DFT results

crystal & space group & case & theory & shear modulus G [GPa] & Young modulus [GPa] & experimental value \\
\hline
YThAu2InSn & P-4m2 & - & DFT-r2SCAN & 41 & 106 & - \\
Tc3Mn2C & P4132 & - & DFT-r2SCAN & 103 & 269 & - \\
TcNi2B2 & Imm2 & - & DFT-r2SCAN & 86.7 & 236 & - \\
V2Fe4BeSi & P4/mmm & - & DFT-PBEsol & 156 & 392 & - \\
LaFeGeH & P4/nmm & - & DFT-PBEsol & 50 & 126 & - \\
Nb3V2Mn7 & R3m & - & DFT-r2SCAN & 93 & 227 & - \\
Sc2FeRh4AlB2 & P4/mbm & - & DFT-r2SCAN & 118 & 299 & - \\
LaAlO3 & P-1 & - & DFT-r2SCAN & 42 & 110 & - \\
TiCrB4 & P6/mmm & no spin & DFT-r2SCAN & 239 & 559 & - \\
CaCd7Al4As4S8 & R3m & - & r2SCAN+rVV10 & 18 & 50 & - \\
Mn4Ta2O9 & P-3c1 & - & r2SCAN+U & 56 & 150 & - \\
CrRuF8 & P-1 & - & r2SCAN+U+rVV10 & 20 & 48 & - \\
iron(III) selenide & Cmc21 & - & DFT-r2SCAN & 14 & 36 & - \\
Pb2BiInTeSe3 & Pmmm & - & r2SCAN+rVV10 & 22 & 58 & - \\
boron oxide & Cc & - & DFT-r2SCAN & 164 & 381 & B2O3 (amorphous): shear modulus = 7 GPa, Young's modulus = 17.5 GPa \\
GdSI & Pmmn & - & r2SCAN+rVV10 & 14 & 34 & - \\
Mn2Pd2Al & I4/mmm & - & DFT-r2SCAN & 51 & 134 & - \\
beryllium fluoride & I-42d & - & DFT-r2SCAN & 16 & 34 & - \\
Na2CrReO6 & P21/c & - & r2SCAN+U & 97 & 237 & - \\
Mn8Al9Ge7 & P4mm & - & DFT-r2SCAN & 70 & 175 & - \\
ZrV2O6 & Cm & - & r2SCAN+U & 75 & 196 & - \\
MnPd4H & C222 & - & DFT-r2SCAN & 43 & 119 & - \\
Cu4CrTiO6 & Cm & - & r2SCAN+U & 41 & 112 & - \\
Mg11Ti4O16 & C2 & - & r2SCAN+U & 118 & 286 & - \\